DFT results

At the HISS+SOC level, SnAu2MgTe4 (space group I-4) shows a computed band gap of 0.45 eV.
According to PBEsol, GaAl2PSb2 (space group P3m1) has a computed band gap of 0.00 eV.
At the HSE06 level, Al2Sr3As3P (space group C2) (under uniaxial strain of -1.2% in the [100] direction) shows a computed band gap of 1.90 eV.
According to GLLB-SC, half-Heusler PtHfGe (space group F-43m) (+0.8% (111) biaxial strain) has a computed band gap of 1.27 eV.
At the DD-r²SCANH level, ScAgW2O8 (space group I-4m2) (at 7.5 GPa) shows a computed band gap of 3.43 eV.
At the LDA level, Zr3CuAu2Ga3Sn3 (space group P-1) (-3% biaxial strain in the (010) plane) shows a computed band gap of 0.00 eV.
According to r²SCAN+SOC, CuRhTe4 (space group P2/m) has a computed band gap of 0.00 eV.
According to HSE06, Nb6Pt3CuNi2 (space group C2/m) (at 5 GPa) has a computed band gap of 0.00 eV.
At the LDA level, Ge-III (+3% (001) biaxial strain) shows a computed band gap of 0.00 eV.
At the HSE06+D3(BJ) level, TiHfSe3Te (space group P3m1) shows a computed band gap of 0.00 eV.
At the HSE06+D3(BJ) level, Zn2SiGeSe6 (space group R3) shows a computed band gap of 1.02 eV.
At the r²SCAN level, As3PSe6 (space group Pm) (lattice fixed to that of As3PTe6) shows a computed band gap of 0.29 eV.
According to HSE06, SrTiPt (space group P4/nmm) (on the lattice of SrHfPt) has a computed band gap of 0.00 eV.
At the WC level, Cu2AgMg (space group P4/mmm) shows a computed band gap of 0.00 eV.
According to HISS+SOC, Mg2AuRh (space group P4/mmm) has a computed band gap of 0.00 eV.
According to HSEsol, Ag2AuPt (space group R3m) has a computed band gap of 0.00 eV.